DFT results

Ti(NMe2)4 adsorbed on a free monolayer of WSe2, molecular adsorption, coverage 0.66 nm⁻² by r2SCAN+rVV10 => Bader charge on the adsorbate (net, positive for electron loss) 0.00 e, adsorption-induced vacuum level shift -0.16 eV
ClF3 on a clean germanium (100) surface, p(2×2) reconstruction with asymmetric (buckled) dimers, coverage 0.78 per nm², reacted: split into Cl (on Ge) and 3 × F (on Ge), 3 Cl-F bonds opened by HSE06-D3//r2SCAN+rVV10 (remark: the same calculation in r2SCAN+rVV10 missed its lab check) => energy change on reactive adsorption of the gas-phase molecule (negative if exothermic) -11.23 eV
amorphous In-Ga-Zn-O (In:Ga:Zn = 2:2:1), O atom (bonded to 2 In and 1 Ga; 2.55 Å from the defect) at interstitial H (charge -1; as H on metal; nearest metals Ga at 1.8 Å, In at 1.9 Å, Ga at 2.8 Å, In at 3.1 Å and In at 3.3 Å) by r2SCAN (remark: such values missed their lab check; a learned potential made the glass; usually not the lowest form at this charge) => ¹⁷O QCC (C_Q) 5.27 MHz, electric field gradient asymmetry parameter 0.32
gas-phase electron-impact dissociative ionization CdCl + e⁻ → Cl⁺ + Cd + 2e⁻ by ωB97M-V//ωB97X-D3(BJ) (remark: not checked against measurements) => thermodynamic threshold energy at 0 K 14.99 eV
Mg and Zr co-doped wurtzite AlN (8.33% and 8.33% of cation sites, respectively), (0001) film, +3% biaxial strain, one Al40Mg4Zr4N48 SQS, single-domain by r2SCAN (remark: the same calculation in r2SCAN+rVV10 missed its lab check) => effective piezoelectric coefficient d33,f of a clamped film along the film normal 12.29 pm/V
NH2OH in an aqueous medium, singlet, protonated at O on N; ligand, in any protonation state: hydroxylamine by ωB97M-V/SMD//B3LYP-D4 with no outer waters => IAO-derived charge q on the most negatively charged ligating atom -0.55 e, maximum hydrogen IAO charge 0.421 e
Si2N2O (space group Cmc21, no. 36), complex formed by a H interstitial and an O vacancy, charge -2, spin 1/2, about C1 symmetry, nucleus: Si with 1 O at 1.65 Å and 3 N at 1.69 to 1.76 Å, 3.4 Å from the atom with the most spin by DD-PBE0 on HSE06 geometries => N↑ − N↓ in the atom's Voronoi cell 0.007 electrons
RuSi (space group Pm-3m, no. 221) by r2SCAN => Fermi-level density of states D(E_F) of the bulk crystal 0.118 states/(eV atom)
gaseous CF4, name: carbon tetrafluoride by ωB97M-V without VV10//ωB97X-D3(BJ) => μ 0.00 D, average static electronic dipole polarizability 2.89 Å3
zinc-blende SiGe, Ge vacancy, an ordered alloy, charge -1, spin 1/2, about Cs symmetry, nucleus: Ge with 4 Si at 2.40 to 2.46 Å, 2.46 Å from the atom with the most spin by HSE06 (remark: a lower, rearranged state exists; the state is in doubt; the ground state is unsure) => N↑ − N↓ in the atom's Voronoi cell 0.055 electrons, N_s↑ − N_s↓ in the atom's PAW sphere 0.006 electrons, l = 1 component of the spin population in the atom's PAW sphere 0.024 electrons, integrated d spin density inside the atomic PAW sphere 0.003 electrons
Si(111), with one H on each top Si atom, etch step F2(g) → F (on a further H) + F (on a further Si), with the surface's Si-H parted, which frees HF (the first reaction of F2 near the Si-Si back bond of (*Si)3SiF), 1.15 nm² cell by r2SCAN+rVV10 => ΔE_ZPE for the reaction, from isolated reactants to product 0.09 eV
elementary step CCHCO* + * → CHC* + CO* on Ru(0001) by rev-vdW-DF2 => d(C–C) at the saddle point for the bond being cleaved 2.02 Å, magnitude of the TS imaginary frequency with the slab atoms held fixed 455 cm-1, Q_ads^TS (Bader, net) -1.05 e, E_ZPE(TS) − E_ZPE(IS) -0.10 eV